DFT results

According to r²SCAN, neutral Nb on the W site (Nb$_{\mathrm{W}}$) (next to 4 Nb and 4 W) in NbW$_3$ (space group No. 225) (32-atom cell, W-rich growth conditions) has an E$_f$ of 0.2 eV.
According to HSE06, a neutral Ga vacancy (V$_{\mathrm{Ga}}$) in Mg$_3$Pt$_2$PdGa$_3$ (space group No. 157) (27-atom cell, μ$_i$ = μ$_i$(pure element)) (remark: doubtful: it includes the strain energy of another functional's geometry) has an E$_f$ of 1.4 eV.
At the PBEsol level, a neutral Br vacancy (V$_{\mathrm{Br}}$) in BaCaBiBr (space group No. 166) (32-atom cell, μ$_i$ = μ$_i$(pure element)) shows an E$_f$ of 3.9 eV.
At the HSE06 level, a neutral Sr interstitial in Sr4PtPd5P6 (space group Immm) (32-atom cell, from the pure elements) (remark: doubtful: it includes the strain energy of another functional's geometry) shows an E$_f$ of 3.5 eV.
According to PET-OMat-S+D3(BJ) (machine-learned potential), a neutral Se-on-Pt antisite (next to 3 S and 3 Se) in TiPt2S3Se3 (space group Cm) (27-atom cell, from the pure elements) has an E$_f$ of 1.7 eV.
According to PBEsol, a neutral La vacancy (V$_{\mathrm{La}}$) (20-fold site) in LaPtNi$_2$ (space group No. 12) (36-atom cell, μ$_i$ = μ$_i$(pure element)) (remark: doubtful: it relaxed to a cell whose proportions differ from the given one's by over 8%) has an E$_f$ of 3.0 eV.
According to r²SCAN, a neutral O vacancy (V$_{\mathrm{O}}$) in Sc$_3$AuO (space group No. 140) (30-atom cell, μ$_i$ = μ$_i$(pure element)) has an E$_f$ of 7.1 eV.
At the r²SCAN level, neutral Al on the Nb site (Al$_{\mathrm{Nb}}$) (next to 1 Al, 3 Nb and 12 V) in Nb$_3$V$_8$Al (space group No. 156) (36-atom cell, μ$_i$ = μ$_i$(pure element)) shows an E$_f$ of 0.4 eV.
At the r2SCAN+SOC level, the neutral He interstitial (He$_{\mathrm{i}}$) in TiTaW$_{14}$ (space group No. 65) (32-atom cell, μ$_i$ = μ$_i$(pure element)) (remark: doubtful: it includes the strain energy of another functional's geometry) shows an E$_f$ of 5.0 eV.
At the PET-OMat-S (machine-learned potential) level, a neutral Fe-on-Al antisite in Ru2FeAl (space group P4/mmm) (32-atom cell, from the pure elements) shows an E$_f$ of 1.8 eV.
At the vdW-DF3-opt1 level, a neutral Sn interstitial in Ba2Mg4Sn3Sb (space group P-4m2) (40-atom cell, from the pure elements) (remark: doubtful: it includes the strain energy of another functional's geometry) shows an E$_f$ of 2.0 eV.
According to rev-vdW-DF2, a neutral Pt vacancy (V$_{\mathrm{Pt}}$) in BaPtSn$_3$ (space group No. 107) (25-atom cell, μ$_i$ = μ$_i$(pure element)) (remark: doubtful: it includes the strain energy of another functional's geometry) has an E$_f$ of 1.5 eV.
At the LAK level, a neutral Pb vacancy (V$_{\mathrm{Pb}}$) in MgPb$_2$S$_2$Se (space group No. 139) (30-atom cell, μ$_i$ = μ$_i$(pure element)) (remark: doubtful: it includes the strain energy of another functional's geometry) shows an E$_f$ of 2.8 eV.
At the SevenNet-0 (machine-learned potential) level, a neutral Al vacancy in BaMgZn2Al2 (space group P-3m1) (24-atom cell, from the pure elements) shows an E$_f$ of 0.7 eV.
According to BEEF-vdW, a neutral Ir vacancy (V$_{\mathrm{Ir}}$) in Ru$_2$IrSi$_3$ (space group No. 123) (24-atom cell, μ$_i$ = μ$_i$(pure element)) has an E$_f$ of 0.6 eV.
At the PBEsol level, a neutral Mg vacancy (V$_{\mathrm{Mg}}$) in ordered SrMgSi$_{0.5}$Ge$_{0.5}$ (space group No. 99) (24-atom cell, μ$_i$ = μ$_i$(pure element)) shows an E$_f$ of 1.9 eV.
According to PBEsol, a neutral Sb vacancy (site 3 of 5) in In6AsSb5 (space group C2) (36-atom cell, from the pure elements) has an E$_f$ of 2.1 eV.
According to BEEF-vdW, a neutral vacant Pb site in Pb2HfRuO6 (space group I4/m, tetragonal) (30-atom simulation cell, with respect to the elemental phases) (remark: doubtful: it includes the strain energy of another functional's geometry) has an E$_f$ of 1.6 eV.
At the PBEsol level, a neutral Y vacancy (6-fold site) in Y8BTe4S3 (space group R-3m) (32-atom cell, from the pure elements) shows an E$_f$ of 3.0 eV.
According to PBEsol, a neutral P interstitial (P$_{\mathrm{i}}$) in TaNbMo$_5$P$_7$ (space group No. 156) (42-atom cell, μ$_i$ = μ$_i$(pure element)) has an E$_f$ of 5.0 eV.
According to HSE06, a neutral B vacancy (V$_{\mathrm{B}}$) in In$_4$GaB$_2$As$_7$ (space group No. 44) (28-atom cell, μ$_i$ = μ$_i$(pure element)) (remark: doubtful: it includes the strain energy of another functional's geometry) has an E$_f$ of 0.6 eV.
At the PBEsol level, a neutral Hf vacancy (V$_{\mathrm{Hf}}$) (3-fold site) in Hf$_3$SnN$_2$ (space group No. 194) (36-atom cell, μ$_i$ = μ$_i$(pure element)) shows an E$_f$ of 2.3 eV.
According to PBEsol, a neutral Mg vacancy (V$_{\mathrm{Mg}}$) in Mg$_2$Pd$_9$In (space group No. 123) (24-atom cell, μ$_i$ = μ$_i$(pure element)) has an E$_f$ of 3.5 eV.
According to HSE06, neutral Ga on the Mo site (Ga$_{\mathrm{Mo}}$) in MoGaO$_4$ (space group No. 109) (36-atom cell, μ$_i$ = μ$_i$(pure element)) (remark: doubtful: it includes the strain energy of another functional's geometry) has an E$_f$ of 1.6 eV.